Computed values

Within DFT-r2SCAN, the hexagonal TiSe(10-10) surface (space group #194) (11.6 Å film) is found to have a calculated band gap E_g of 0.00 eV.
The (11-20) surface of ScGaN2 (space group P3m1) (10.1 Å film) was studied in DFT-HSE06, where its calculated band gap E_g equals 3.00 eV.
YSc2InN4 (space group I-4m2) was studied in DFT-PBEsol, where its calculated band gap E_g equals 0.68 eV.
A film, in (11-20) orientation, of MoB₂ (about 11 Å thick, with W for the outermost Mo) was studied in DFT-r2SCAN, where its calculated band gap E_g equals 0.00 eV.
Within DFT-PBE, the tetragonal Mn₃Zn₂Al(110) surface (space group #123) (5.8 Å film) is found to have a calculated band gap E_g of 0.00 eV.
Within r²SCAN0+D4, the (0001) surface plane of low quartz (SiO₂) (12.7 Å film) is found to have a calculated band gap E_g of 6.66 eV. When bulk SiO2 (quartz, P3121) is measured, the band gap is 9.0 eV (approximate).
Within DFT-r2SCAN, the orthorhombic Ta₂VC₃(010) surface (space group #71) (8.7 Å film) is found to have a calculated band gap E_g of 0.00 eV.
trigonal CdHgSe₂ (space group #156) was studied in DFT-PBEsol, where its calculated band gap E_g equals 0.00 eV.
Within DFT-PBEsol, the rhombohedral Hg₂Mg₃S₄Se(11-20) surface (space group #160) (6.2 Å film) is found to have a calculated band gap E_g of 1.72 eV.
Within DFT (LDA), BiAsSb2S6 (space group Cm) (remark: doubtful: it relaxed to a cell whose proportions differ from the given one's by over 8%) is found to have a calculated band gap E_g of 0.40 eV.
the cubic LuAu₂In(110) surface (space group #225) (7.4 Å film) was studied in DFT-r2SCAN, where its calculated band gap E_g equals 0.00 eV.
the rhombohedral InAlN₂(11-20) surface (space group #166) (9.2 Å film) was studied in DFT (LDA), where its calculated band gap E_g equals 0.00 eV. Experimentally, Al0.5In0.5N (alloy, wurtzite, P63mc) has an optical gap of 2.56 eV (film, sputtered on sapphire, degenerate n-type 10^20-10^21 cm-3, Burstein-Moss shifted).
BiCuSeO (space group P4/nmm) was studied in RPBE, where its calculated band gap E_g equals 0.35 eV. When it is measured, the band gap is 0.8 eV (ZrSiCuAs type, approximate).
the InP(110) surface (12.6 Å film) was studied in HSE06@PBE, where its calculated band gap E_g equals 1.60 eV. Measurements on bulk InP (F-43m) find a band gap of 1.35 eV (300 K).
Within DFT-HSE06, the (11-20) surface of Mg2CdZnO4 (space group P3m1) (8.4 Å film) is found to have a calculated band gap E_g of 2.98 eV.
Within HSE06@PBE, a 2D sheet of trigonal In₂SeS (space group #156) (2 layers) is found to have a calculated band gap E_g of 1.86 eV.